First-principles data

SevenNet-0 (machine-learned potential) run on MgHf2C (R-3m) finished: modulus of rigidity (Hill average) = 32.62 GPa, Hill-averaged Young's modulus = 87.33 GPa, C11 = 174.6 GPa, C12 = 60.48 GPa, C13 = 56.09 GPa, C33 = 127.5 GPa
r²SCAN run on LaSc2NO2 (P-3m1), neutral scandium vacancy defect, calculated in a cell of 24 atoms finished: average outward movement of the atoms coordinating the defect site = 0.172 angstrom, largest displacement of a host atom = 0.212 angstrom
HSE run on Sc2S3 (Fddd) finished: calculated largest spacing between adjacent energy levels near the Fermi level = 1.993 eV, calculated energy gap between occupied and unoccupied states = 1.993 eV [experimental value: band gap 2.8 eV]
GGA-PBEsol run on (100) TiFe2Co5 surface (I4/mmm), film thickness 5.8 Å (remark: doubtful) finished: WF = 4.80 eV
HSE run on K2SrThS4 (P2/m), neutral potassium vacancy defect (site 1 of 2), relative to the pure elements, supercell of 48 atoms (remark: doubtful: it includes the strain energy of another functional's geometry) finished: defect formation enthalpy ΔHf = 3.94 eV
r²SCAN run on Ti2Ru (Cmcm), neutral ruthenium vacancy defect, calculated in a cell of 36 atoms finished: average outward movement of the atoms coordinating the defect site = -0.068 angstrom, largest displacement of a host atom = 0.132 angstrom
HSE run on Pt8In2P (P4/mmm), neutral phosphorus-on-platinum antisite (site 3 of 3), relative to the pure elements, supercell of 33 atoms (remark: doubtful: it includes the strain energy of another functional's geometry) finished: defect formation enthalpy ΔHf = 1.57 eV
PET-OMat-S (machine-learned potential) run on (110) Ir4Rh4Ni surface (I4/mmm), film thickness 11.3 Å finished: surface energy γ = 2.52 J m⁻²
r²SCAN run on Ca2AgZn3Sn4 (P-4m2) finished: mean density of states in a window of roughly ±0.4 eV centred on EF = 0.230 states/eV per atom
SevenNet-l3i5 (machine-learned potential) run on CrNi5 (P-62m), aluminum replacing nickel (next to 3 Cr and 9 Ni), 1 of 30 replaced finished: ΔE_sub = -0.81 eV
r²SCAN run on ScVO4 (C2/c), ruthenium replacing vanadium, 1 of 4 replaced finished: total spin moment per cell = 0.999 μ_B, max. atomic spin moment ms = 0.635 μ_B
r²SCAN run on Ga7P6As (R3m), germanium replacing gallium (site 6 of 7), 1 of 21 replaced (remark: doubtful) finished: total spin moment per cell = 0.250 μ_B, max. atomic spin moment ms = 0.039 μ_B
SG4 run on Zr2TiSi2 (P4/mbm) finished: formation energy from the elements = -0.97 eV atom⁻¹
GGA-PBEsol run on WFe4Al (F-43m), Ga substituting for Al, 1 in 4 finished: mean density of states in a window of roughly ±0.4 eV centred on EF = 1.003 states/eV per atom, electron spin polarization in an energy window around EF = -12.10 %, total spin moment per cell = 23.1 μ_B, max. atomic spin moment ms = 1.542 μ_B
GGA-PBEsol run on ScHfIrRh (F-43m) finished: mean density of states in a window of roughly ±0.4 eV centred on EF = 0.625 states/eV per atom
GGA-PBEsol run on Fe5Sn (C2/m) finished: calculated electronic band gap = 0.00 eV
r²SCAN run on Hf2Ti4In3 (C2/m), (100) surface, 6.9 Å film finished: average nearest-neighbour interatomic distance = 2.873 angstrom, geometric slab thickness excluding atomic radii = 5.298 angstrom, minimum nearest-neighbour distance = 2.801 angstrom
MACE-MPA-0 (machine-learned potential) run on Pt3Ag2 (I4/mmm), (110) surface, 3.9 Å film finished: surface energy γ = 1.45 J m⁻²
HSE run on stephanite (Ag5SbS4), lead replacing antimony, 1 of 4 replaced (remark: doubtful: a missing or small moment may come from starting with too little spin, or none) finished: calculated energy gap between occupied and unoccupied states = 0.000 eV
vdW-DF-cx run on Mg3Te2Se (Immm) finished: θD from the mean sound velocity = 322.4 K
vdW-DF2 run on Y2Mn2ReNiSi4 (I-4) finished: net spin moment = 0.39 Bohr magnetons per atom
PET-MAD-S 1.6 (machine-learned potential) run on (11-20) SrPdP surface (P6_3/mmc), film thickness 10.2 Å finished: surface energy γ = 1.10 J m⁻²
r²SCAN run on Au4In3Sb3 (P3m1) finished: a-axis lattice constant = 4.588 angstrom, lattice constant c = 13.28 angstrom
TASK run on MgNiO3 (R-3), (0001) surface, 9.0 Å film finished: electron affinity χ = 6.00 eV